Computed values

Cu4PtPd3 (space group #123), P4/mmm-type order, 33% pairs of dissimilar atoms | EAM (force field) | energy relative to the Im-3m ordering: -17.71 meV atom⁻¹
Ti2Zr2C3N (space group #166) | rev-vdW-DF2 | average volume per atom: 11 Å³ per atom
Ti2CuTe4 (space group #12) | vdW-DF-C09 | average volume per atom: 24 Å³ per atom
Zr2Rh2GaAl (space group P-6m2) | DFT (PBEsol) | elastic modulus C33: 206.3 GPa | elastic modulus C44: 45.26 GPa | Poisson's ratio νH in the Hill approximation: 0.339 | isotropic aggregate VP: 5.356 km/s | transverse acoustic velocity vT in polycrystalline form: 2.645 km/s | elastic Debye temperature θD: 349.7 K
Pb5Ge2Sn3 (space group Imm2) | PET-MAD-S 1.6 (machine-learned potential) (remark: without LO-TO splitting) | highest-frequency Γ mode without LO–TO splitting: 201 cm⁻¹
Ni5Mo (space group #189), under an applied pressure of 5 GPa | LAK | N(E) within ~0.2 eV of EF: 1.081 states/eV per atom
Mg3CaGe8O20 (space group #6) | DFT (PBEsol) | median photon energy of the optical transitions: 9.884 eV
CaGaF5 (space group C2/m) | r2SCAN meta-GGA | CBM effective mass: 0.58 m_e